Simulation summary

Compound; Space group; Case; Functional; Result
Na3MnV2Se6; C2/m; -; r²SCAN; "magnitude of CQ(V) 2.39 MHz; max. NQR freq. (V) 0.474 MHz"
monoclinic LaAgP4O12; P21/c, no. 14; -; r2SCAN shifted to the HSE06 gap; "refractive index in the long-wavelength limit 1.64; optical dielectric constant 2.69; RI at 589 nm 1.65; static electronic birefringence 0.035; birefringence (λ = 589 nm) 0.037; constringence 72"
hexagonal RhNb3Se6; P6322, no. 182; -; r²SCAN; "free-carrier plasma energy without interband screening 1.36 eV; lowest unscreened intraband plasma energy over electric-field directions 1.26 eV; lowest plasmon frequency 21.45 eV; solar-weighted absorptance of an optically thick sample 58 %; luminous transmittance T_lum for a 10 nm thin film 36 %; width of the energy range where the principal components of Re ε differ in sign 0.00 eV"
monoclinic Ba2AcUO6; P21/c, no. 14; -; r2SCAN+U; "U 6d orbital occupancy per atom 1.6; DOS-weighted average of E − E_VBM over occupied U 6d states -3.68 eV; U 5f orbital occupancy per atom 2.6; DOS-weighted average of E − E_VBM over occupied U 5f states -1.51 eV; O 2p orbital occupancy per atom 4.8; DOS-weighted average of E − E_VBM over occupied O 2p states -2.70 eV"
rhombohedral Ca4ZnTa3N8; R-3m, no. 166; -; r²SCAN; theoretical band gap in the presence of spin-orbit coupling 0.00 eV
tetragonal Ni6SiSe2; I4mm, no. 107; -; r²SCAN; "ωp 2.32 eV; root-mean-square Fermi velocity 2.58 ×10⁵ m/s; bulk resistivity × electron mean free path 26.0 ×10⁻¹⁶ Ω m²; plasma frequency along the direction where it is lowest 1.02 eV; largest principal plasma frequency 2.75 eV; ρλ along the most favorable axis 18.8 ×10⁻¹⁶ Ω m²"
trigonal InCrVCl6; P312, no. 149; -; r2SCAN+U+rVV10; "spin splitting between the valence band edges 0.74 eV; CBM offset between the two spin channels 1.42 eV"
Ta4CoNi; P4/mcc; -; r²SCAN; "reflectance at 450 nm 54 %; reflectance at 550 nm 57 %; reflectance at 633 nm 59 %; reflectance at 650 nm 60 %"
Na3Ca3ReO8; R-3m; -; r2SCAN + spin-orbit coupling; "valence-band spin splitting 0.00 meV; valence-band spin-splitting constant 0.00 eV Å; energy separation of the spin-split conduction bands 0.00 meV; linear spin-splitting coefficient of the conduction band 0.00 eV Å"
monoclinic NdNiB5O10; P21/c, no. 14; -; r2SCAN+U shifted to the HSE06 gap; "n (λ = 589 nm, E at 10° to a) 1.75; nb(589 nm) 1.78; refractive index approximately perpendicular to (001) at a wavelength of 589 nm 1.79"
Co2Ge; P4/nmm; -; r²SCAN; "mean Bader atomic volume of cobalt 11.1 Å3; mean Bader atomic volume of germanium 14.5 Å3"
CsBr4; P21/c; -; r2SCAN+rVV10; volume 36 Å3/atom
PaNiBN; P4/nmm; -; r²SCAN; theoretical Eg 0.0 eV
Sc2C; P-3m1; -; r²SCAN; "ωp 1.69 eV; root-mean-square Fermi velocity 2.03 ×10⁵ m/s; bulk resistivity × electron mean free path 38.2 ×10⁻¹⁶ Ω m²; plasma frequency along the direction where it is lowest 1.37 eV; largest principal plasma frequency 1.82 eV; ρλ along the most favorable axis 33.1 ×10⁻¹⁶ Ω m²"
rhombohedral Ca2MgPd3; R-3m, no. 166; -; r²SCAN; "distance between the nearest magnesium and palladium atoms 2.66 Å; distance between the nearest calcium and palladium atoms 3.06 Å"
monoclinic C10H18CaCl2N2O4; P21/c, no. 14; -; r2SCAN+rVV10; "hole effective mass along the b axis 11 m₀; hole effective mass at 13° from the c axis 11 m₀"
tetragonal NiPdZn2; P4/mmm, no. 123; -; r²SCAN; resistivity × MFP, worst axis 12.3 ×10⁻¹⁶ Ω m²
C14H12N4O4; P-1; -; r2SCAN+rVV10; "mean atoms-in-molecules (AIM) charge on C 0.55 e; mean atoms-in-molecules (AIM) charge on H 0.20 e; mean atoms-in-molecules (AIM) charge on O -1.20 e; mean atoms-in-molecules (AIM) charge on N -1.32 e"
tetragonal Ag3Zn12Al; P4/mmm, no. 123; -; r²SCAN; "mean Bader atomic volume of silver 17.8 Å3; mean Bader atomic volume of zinc 14.3 Å3; mean Bader atomic volume of aluminum 12.1 Å3"
triclinic C2H18MgN2O12S2; P-1, no. 2; -; r2SCAN+rVV10; "S 3p orbital occupancy per atom 1.2; DOS-weighted average of E − E_VBM over occupied S 3p states -5.68 eV; O 2p orbital occupancy per atom 5.0; DOS-weighted average of E − E_VBM over occupied O 2p states -2.86 eV"
rhombohedral Ba2RuCuGa6; R-3m, no. 166; 99Ru Mössbauer effect; r²SCAN; "isomeric shift of ruthenium referred to Ru metal -0.38 mm/s; eQV_zz(Ru) 0.13 mm/s; Vzz at the Ru nucleus 1.72 ×10²¹ V/m²; ηQ(Ru) 0.01"
monoclinic Cs2BeP2Se6; C2/c, no. 15; -; r2SCAN+rVV10; "Cs 5p orbital occupancy per atom 6.0; DOS-weighted average of E − E_VBM over occupied Cs 5p states -7.86 eV; P 3p orbital occupancy per atom 3.0; Se 4p orbital occupancy per atom 4.5; DOS-weighted average of E − E_VBM over occupied Se 4p states -2.02 eV"
tetragonal Ca2Cu4Si3P; P4mm, no. 99; -; r²SCAN; "mean atoms-in-molecules (AIM) charge on Ca 1.39 e; mean atoms-in-molecules (AIM) charge on Cu -0.16 e; mean atoms-in-molecules (AIM) charge on Si -0.27 e; mean atoms-in-molecules (AIM) charge on P -1.32 e"
La2Rh3Ir2B4; Fmmm; -; r²SCAN; "orbital-resolved DOS at EF for La 5d (eV⁻¹ per La atom) 0.49; orbital-resolved DOS at EF for La 4f (eV⁻¹ per La atom) 0.079; orbital-resolved DOS at EF for Rh 4d (eV⁻¹ per Rh atom) 0.28; orbital-resolved DOS at EF for Ir 5d (eV⁻¹ per Ir atom) 0.20; orbital-resolved DOS at EF for B 2p (eV⁻¹ per B atom) 0.13"